Within BEEF-vdW, a neutral Cr-on-Al antisite defect (CrAl) in cubic chromium aluminum phosphide Cr6AlP in Pm-3 (relative to the pure elements, supercell of 32 atoms) is found to have a defect formation energy of 1.2 eV. Within SevenNet-0 (machine-learned potential), a substitutional Li impurity at the Cu site (LiCu) (4-fold site) in orthorhombic La-Pd-Cu-Al compound La2PdCu3Al4 in C222 (1 in every 9 substituted) is found to have a substitution energy of 0.3 eV.